DFT results

With HISS, we obtain for V3W (110) (Fm-3m) (4.3 Å thick) a density of states within about 0.2 eV of the Fermi level of 1.117 states/eV per atom. Calculations on BIrNSr (100) (P4/nmm) (13.1 Å thick) with HSE06 hybrid DFT yield a density of states within about 0.2 eV of the Fermi level of 0.236 states/eV per atom. With HSE06 hybrid DFT, we obtain for a (110) film of TaRh2Al (about 10 Å thick, with Ga for the outermost Al) a density of states within about 0.2 eV of the Fermi level of 0.517 states/eV per atom. With r2SCAN meta-GGA, we obtain for a (100)-oriented film of AlZnZr2 (approximately 11 Å in thickness, {110}-oriented with respect to the parent tetragonal axes) a density of states within about 0.2 eV of the Fermi level of 0.875 states/eV per atom. Calculations on AgBa5Zn4 (110) (P4/mmm) (5.7 Å thick) with HISS yield a density of states within about 0.2 eV of the Fermi level of 0.876 states/eV per atom. With HISS, we obtain for a (11-20)-oriented film of AlInSc (thickness ~14 Å, Cd replacing the outermost Al atoms) a density of states within about 0.2 eV of the Fermi level of 0.385 states/eV per atom. Calculations on AlCoHfRu (F-43m) with r2SCAN meta-GGA (remark: doubtful) yield a density of states within about 0.2 eV of the Fermi level of 0.058 states/eV per atom. With DFT (PBEsol), we obtain for CScSnZr (10-10) (P63mc) (11.6 Å thick) (remark: doubtful) a density of states within about 0.2 eV of the Fermi level of 0.482 states/eV per atom. With PBEsol+SOC, we obtain for Al3Co2Zn (P4/mmm) a density of states within about 0.2 eV of the Fermi level of 0.486 states/eV per atom, a largest spin moment on one atom of 0.273 μB and a largest orbital moment on one atom, in size of 0.008 μB. Calculations on AgAuMg2 (110) (Fm-3m) (13.9 Å thick) with HSE06 hybrid DFT yield a density of states within about 0.2 eV of the Fermi level of 0.286 states/eV per atom. With r2SCAN meta-GGA, we obtain for a (100) film of Sr6MgAg (about 9 Å thick ({110} on the underlying tetragonal axes), with Zn for the outermost Mg) a density of states within about 0.2 eV of the Fermi level of 1.136 states/eV per atom. With r2SCAN meta-GGA, we obtain for Cu4PdPt5 (110) (P4/mmm) (7.7 Å thick) (remark: doubtful) a density of states within about 0.2 eV of the Fermi level of 0.975 states/eV per atom.